interstitial H in amorphous InGaZnO4 (cooled at 270 K/ps), 168-atom sample no. 2, Fermi level at the conduction band minimum, against ½H2 / r²SCAN (remark: a learned potential made the glass; not checked against measurements) / lowest defect formation energy over all sites, charge state +1 -1.39 eV / lowest formation energy over sites at charge -1, considering only hydride configurations at -1 0.68 eV